crystal, symmetry, case, functional, remark, result
Si(111) with a full monolayer of atomic H in atop positions, -, "ordered monolayer of the alkyne C10H18 (Si-H* + R-C≡CH → Si-CH=CHR*, R = octyl)", BEEF-vdW on rev-vdW-DF2 geometries, this kind of calculation missed its lab check, "packing density with the lowest energy per molecule (out of 3.13, 3.91 and 5.21) 3.91 molecules/nm²"
Ge solute atom at the Σ3 (111) symmetric tilt grain boundary about [11̄0] in fcc Cu, -, areal solute density 1/0.66 nm⁻², r2SCAN, only its sign was checked against measurements, Rice-Wang change in the work of separation per solute atom (negative if embrittling) (solute at its most stable site on either fracture surface) -0.83 eV; change in the work of separation per area (solute at its most stable site on either fracture surface) -0.20 J/m²
parallel-aligned van der Waals bilayer of HfSe₂ atop GaSe undergoing the AbbA BcA to AbbA CaB sliding transition, -, "atomic planes listed from the bottom, A/B/C for anions, layers strained to share one in-plane unit cell", optB86b-vdW, not checked against measurements; sensitive to the choice of valence shells, interlayer binding energy (in AbbA BcA stacking) 20.44 meV/Å²; sliding barrier (out of AbbA BcA stacking) 21.20 meV per unit cell; sliding barrier per area (out of AbbA BcA stacking) 1.740 meV/Å²; sliding barrier (out of AbbA CaB stacking) 7.63 meV per unit cell; peak interlayer shear stress (out of AbbA BcA stacking) 351 MPa
reaction BFI₂(g) + e⁻ → BI₂⁺(g) + F(g) + 2e⁻, -, -, B2GP-PLYP-D3(BJ)//ωB97X-D3(BJ), not checked against measurements, thermochemical threshold energy at 0 K 13.55 eV
"clean NiSi(010) (Pnma setting, b the shortest axis)", -, "surface Ni atom (bonded to 4 Si, and to C of the adsorbate; 0.1 Å above the adsorbate-free surface's top heavy atom) beside intact adsorbed Co(CO)3(NO), θ = 0.89 nm⁻²", r2SCAN ΔSCF on r2SCAN+rVV10 geometries, "its lab check passed, but had no case like this; the thin slab distorts; the surface is metastable, as it has a lower form; partly dissociated, with a bond stretched by over 18%; its calibration, in a metal, may not carry over; a bond of the surface opens", "core-level Ni 2p3/2 binding energy (from the Fermi level, calibrated to one measured line) 853.27 eV"
bare noncrystalline Al₂O₃, -, "reaction SiMe3(NMe2) → SiMe3* + NMe2* (SiMe3(NMe2) = (dimethylamino)trimethylsilane), 1.11 nm² supercell", HSE06-D3(BJ)//r2SCAN+rVV10, not checked against measurements; one patch of a glass that a learned potential made, reaction energy (from the separated reactants to the adsorbed products) -2.30 eV
OSG (SiCOH) with one methyl group per Si atom (modeled as Si₂₂C₂₂O₃₃H₆₆), -, "reaction Si-O + HBr → Si-Br + H-O of one molecule with one Si-O bond, for one reaction site picked to give a low-energy product, where O joining 2 Si at 128° is displaced from Si bonded to 3 O and 1 C, breaking a 1.65 Å bond", rev-vdW-DF2 on r2SCAN+rVV10 geometries, "barely checked against measurements; the glass is a bond-switching model; probably about 0.2 eV too low, to judge by coupled cluster on molecules", transition-state energy (relative to the free gas and the empty glass) 1.04 eV; activation barrier (from the molecule's lowest state beside the bond) 1.16 eV
wet-chemical oxidation of the Ge-H bond in Ge(GeH₃)₂(OH)-H (cluster model for Ge) with aqueous PAA (peracetic acid), -, "oxidation by a one-step mechanism, 1 mol dm⁻³ etchant, 3 explicit water molecules added", ωB97M-V/C-PCM//B3LYP-D4, "this method missed its lab check; B3LYP-D4 and ωB97M-V disagree, so the saddle may be misplaced; probably too high, as this functional overestimates saddles with a long O-O bond; ωB97M-V's barriers for Ge and SiGe are far above those from measured etch rates", "Gibbs energy barrier at 25 °C (largest rise from the reactants or any minimum reached first) 123.9 kJ/mol; log10 of the Eyring rate per bond in s⁻¹ (25 °C, 1 mol/L of etchant) -8.9"
"gaseous Sc(C8H16B)(C5HMe4)2 (C8H16B has SMILES [BH2-]1C2CCCC1CCC2, C5HMe4 has SMILES Cc1c(C)c(C)[cH-]c1C)", -, "from the crystal with space group P-1, 4 formula units per primitive cell, an ordered model of a disordered crystal", rev-vdW-DF2, -, dipole moment 4.71 D; mean Sc-C bond length 2.478 Å; mean Sc-B bond length 2.565 Å
polar orthorhombic (Pca21) HfO₂, -, "biaxially strained (-2%) (111) film, monodomain state, direction 1 the long axis and direction 3 the polar axis, with P measured from fluorite", r2SCAN+rVV10, not checked against measurements, piezoelectric constant e33 -1.75 C/m²; piezoelectric constant e31 -1.20 C/m²; piezoelectric constant e32 -1.52 C/m²; piezoelectric constant e15 -0.14 C/m²; piezoelectric constant e24 0.69 C/m²
interstitial H in amorphous In-Ga-Zn oxide (In:Ga:Zn = 2:1:1), -, "171-atom sample no. 3, Fermi level at the conduction band minimum, against ½H2", HSE06 (relaxed in HSE06), a learned potential made the glass; not checked against measurements, "formation energy at the most stable site (charge +1) -1.29 eV; formation energy at the most stable site (charge -1, counting only the hydride at -1) 0.75 eV; formation energy at the most stable site (charge -1, as a hydroxyl beside two trapped electrons) 0.36 eV"
"cyclo[CH(SiI₂)CHCHCHCH]/MoSi₂(101̄1) (hexagonal, Si termination)", -, -, rev-vdW-DF2, "the surface itself rearranges; some starts fell apart, so it may be short-lived", shortest bond from adsorbate Si to surface Mo 2.60 Å; shortest bond from adsorbate Si to surface Si 2.68 Å; shortest bond from adsorbate C to surface Si 1.93 Å; longest I-Si bond length within the adsorbate 2.60 Å; Si-C bond length within the adsorbate 1.94 Å; longest C-C bond length within the adsorbate 1.55 Å
4L WSe₂ (AbA/BcB/CbC/BcB), -, "site order: bottom to top, uppercase = anion", rev-vdW-DF2 with spin-orbit coupling, not checked against measurements, mean electrostatic potential at layer 2's atoms minus layer 1's (from the bottom) -41.9 mV; mean electrostatic potential at layer 3's atoms minus layer 2's (from the bottom) -1.4 mV; mean electrostatic potential at layer 4's atoms minus layer 3's (from the bottom) -9.3 mV
BBB adsorbed on Al-terminated γ-TiAl(110), -, -, optB88-vdW//rev-vdW-DF2, the same calculation in rev-vdW-DF2 missed its lab check, formation energy (against BH3(g) and H2(g)) -2.64 eV
gaseous Ru(CO)3⁺, -, "doublet, cation of: tricarbonylruthenium", ωB97X-D3(BJ), -, Hirshfeld charge on the Ru atom 0.55 e; least positive Hirshfeld charge on one carbonyl ligand 0.11 e; most positive Hirshfeld charge on one carbonyl ligand 0.17 e; Hirshfeld spin population on the Ru atom 0.98; Hirshfeld spin population on each carbonyl ligand 0.01
"Al,Si-codoped m-HfO₂ (P21/c), 12.5% Al and 6.25% Si per cation site, compensating V_O on 3.12% of O sites", -, "zero pressure, one Hf₂₆Al₄Si₂O₆₂ SQS", r2SCAN, not checked against measurements, shortest edge of the pseudocubic cell 5.067 Å; middle edge of the pseudocubic cell 5.081 Å; longest edge of the pseudocubic cell 5.313 Å
TaN, P6̄m2, "fluorine interstitial migration, along the slowest direction, in the (001) plane", RPBE + harmonic transition-state theory on rescaled r2SCAN geometries and vibrations, not checked against measurements; a lower path may have been missed, log10 of the diffusivity in m²/s (100 °C) -64.0; log10 of the diffusivity in m²/s (400 °C) -38.1; log10 of the diffusivity in m²/s (800 °C) -26.1; activation energy of diffusion (Arrhenius slope at 400 °C) 4.30 eV; log10 of the diffusion prefactor D0 in m²/s (400 °C) -6.0
bare GaAs(110), -, "C atom (bonded to H and 2 C) of intact adsorbed acetylacetone (enol), coverage 0.74 per nm²", PBEsol ΔSCF on r2SCAN+rVV10 geometries, "not checked against measurements; less sure, as electrons probably drifted into a level that the hole pulls down", core-level C 1s binding-energy shift (relative to C bonded to H and 2 C in gaseous Hacac) -0.17 eV
a free-standing (100) film of 8 cation layers cut from anatase (I41/amd) TiO2, -, "2×1 cell, with 2 NH3 taken up on each face per 72 Å² cell", r2SCAN+rVV10, the same calculation in HSE06 missed its lab check; sensitive to the arrangement of H; the k-mesh can miss a band edge, "ionisation energy (from the bulk band edge, mean of both faces) 6.16 eV"
gas-phase reaction Ti(OMe)4(NH2Me) → Ti(OMe)4 + MeNH2, -, -, a collision-limit estimate on ωB97M-V//PBE0-D3(BJ), not checked against measurements; at the collision or kT/h limit, log10 of an upper bound on the high-pressure rate constant in s⁻¹ (300 °C) 13.1
wurtzite GaN with Be on 25% of the cation sites and Sn on 25% of the cation sites, -, "stress-free, one quasi-random Ga24Be12Sn12N48 cell", LDA, not checked against measurements, longitudinal sound speed along c at open circuit 7.59 km/s
Cu2O(100) with 5.6 bridging OH per nm² (a model of copper's native oxide) versus amorphous Si3N4 with 4.3 NH2 and 4.3 NH per nm², -, "initial uptake of MoF6 with no inhibitor, precursor at 10 Pa", transition-state theory on r2SCAN+rVV10 (no better than guessing on published processes), "this method missed its lab check on sticking probabilities; first steps on ideal surfaces, not a film's selectivity; one patch of a glass that a learned potential made; the slab has a lower form; this approach missed its lab check on selectivity", log10 of the uptake rate on oxidised Cu over that on Si3N4 (250 °C) 0.2; log10 of the uptake rate on oxidised Cu over that on Si3N4 (400 °C) 1.0; log10 of the uptake rate on oxidised Cu over that on Si3N4 (550 °C) 1.7
a free-standing (001) film of 6 cation layers cut from monoclinic (P21/c) HfO2, -, "2×1 cell, bare, doped with 2 Al for Hf and 1 O vacancy per 53 Å² cell, dopants in the second cation layer", one-shot HSE06 on r2SCAN+rVV10 orbitals and geometries, not checked against measurements, solution energy (taking up corundum and giving off monoclinic HfO2) 0.807 eV per Al
rocksalt MgO, -, "biaxially strained (001) film, ε = -2%, space group I4/mmm", LDA, not checked against measurements, strain energy relative to the stress-free cell 18.2 meV per formula unit; mean in-plane stress (positive if tensile) -8.5 GPa